First-principles data

| formula | case | functional | remark | stable charge state at the a-In$_{2}$O$_{3}$ VBM [e] |
|---|---|---|---|---|
| V_O with added N near the a-HfO$_{2}$/a-In$_{2}$O$_{3}$ interface | z = 1.0 Å into amorphous HfO$_{2}$, with z = 0 at interface 1 | TASK | one site in one model; shallow levels aren't counted; the defect moves or rebonds away from this site; includes a wider rearrangement of the stack; a more oxidized form may be more stable | 5 |